Q: What does r2SCAN+rVV10 give for NiCN2 (nickel carbodiimide) (space group R-3m)?
A: The hole effective mass (harmonic mean over directions) is 0.564 m₀ and the maximum local spin moment is 1.510 Bohr magnetons.

Q: What does HSE06 hybrid DFT give for CdIr2Ba (space group R-3m)?
A: The calculated bandgap energy is 0.0 eV.

Q: What does rev-vdW-DF2 give for cubic strontium chloride (-2.4% uniaxial strain parallel to [110])?
A: The energy relative to the unstrained structure is 1.663 meV atom⁻¹ and the uniaxial stress (+ tensile, − compressive) is -0.757 GPa.

Q: What does HSE06+BSE give for LuNbO4 (lutetium niobate) (space group I4_1/amd) (pressurized to 6 GPa) (remark: doubtful)?
A: The binding energy of the lowest zero-momentum exciton is 0.575 eV and the index of refraction at 589 nm (excitons included) is 2.102.

Q: What does TM give for GaInNa2Se4 (space group I-42m)?
A: The E_f is -0.8 eV/atom.

Task: estimate the SevenNet-0 (machine-learned potential) result for Sn2AlMgBa (space group I-4m2).
Answer: Hill-averaged shear modulus GH 7.90 GPa, VRH-averaged elastic modulus E 21.76 GPa, elastic stiffness c11 53.64 GPa, elastic stiffness c12 23.48 GPa, elastic stiffness c13 28.33 GPa and elastic stiffness c33 26.93 GPa

Q: What does PET-OMat-S (machine-learned potential) give for IrLiS2 (space group P3m1)?
A: The elastic stiffness c11 is 144.6 GPa, the elastic stiffness c12 is 79.77 GPa, the elastic stiffness c13 is 44.00 GPa, the elastic stiffness c33 is 72.42 GPa and the elastic stiffness c44 is -57.28 GPa.

Task: estimate the r2SCAN+rVV10 result for Sn3TeSe5 (space group R3).
Answer: V/N 27 Å³/atom

Task: estimate the MACE-MPA-0 (machine-learned potential) result for SnZr3Se8 (space group R-3m) (remark: doubtful: it includes the strain energy of another functional's geometry).
Answer: E_mix (ref. SnSe2 and ZrSe2, both R-3m) 43.59 meV atom⁻¹

Task: estimate the N12 result for NaKCs2OI2 (space group Immm).
Answer: mean clamped-ion dielectric constant 3.104 and zero-frequency electronic refractive index (directional average) 1.762

Task: estimate the optPBE-vdW result for GaSc2 (space group I4/mmm).
Answer: E_f -0.4 eV/atom

Q: What does HSE06 hybrid DFT give for MoCs2OF5 (space group I4mm) (remark: doubtful: two programs disagree under PBEsol)?
A: The a-axis lattice constant is 6.590 angstrom and the unit-cell edge length c is 9.251 angstrom.

Q: What does PET-OMat-S (machine-learned potential) give for ZnIn4As4S (space group R3m)?
A: The V/N is 28 Å³/atom.

Q: What does revTPSS give for YHBrI (space group P6_3mc) (-1% uniaxial strain parallel to [0001])?
A: The calculated bandgap energy is 3.4 eV.

Task: estimate the SCAN+rVV10 result for SnCdSe2 (space group P4/mmm).
Answer: V/N 25 Å³/atom

Q: What does GGA-PBEsol give for SnSrTe2 (space group Cm) (remark: without LO-TO splitting)?
A: The maximum zone-center phonon frequency (no LO-TO splitting) is 147 1/cm.

Task: estimate the HSE06 hybrid DFT result for V3CuN (space group Pm-3m).
Answer: density of states within about 0.2 eV of the Fermi energy 0.594 states/eV per atom, Hill-averaged shear modulus GH 50.24 GPa, VRH-averaged elastic modulus E 141.0 GPa, elastic stiffness c11 299.3 GPa, elastic stiffness c12 214.7 GPa and elastic stiffness c44 56.37 GPa

Task: estimate the M06-SX result for CdSrO2 (space group P3_121) (constrained to the SrZnO2 lattice).
Answer: calculated bandgap energy 3.4 eV

Q: What does optB88-vdW give for V2HfTiN4 (space group P3m1)?
A: The V/N is 11 Å³/atom.

Q: What does SOGGA give for Na4Ni3Pd3 (space group Cm)?
A: The V/N is 18 Å³/atom.

Task: estimate the rMS-RPBEl result for Mo2W2Si5Ge3 (space group I4mm).
Answer: density of states within about 0.4 eV of the Fermi energy 0.155 states/eV per atom and E_mix (ref. WMoGe4 and WMoSi4, both P4/mmm) 19.17 meV atom⁻¹

Task: estimate the r2SCAN meta-GGA result for TaAs (tantalum arsenide) (space group I4_1md) (+1% uniaxial strain parallel to [001]).
Answer: lowest q = 0 optical phonon frequency ν_opt (minus sign if imaginary) 123.4 1/cm

Task: estimate the r2SCAN+SOC result for MgLi2SbS4 (space group I-42m).
Answer: calculated bandgap energy 0.0 eV

Q: What does vdW-DF-cx give for MoTi3Si2 (space group P-3m1)?
A: The density of states within about 0.2 eV of the Fermi energy is 0.744 states/eV per atom.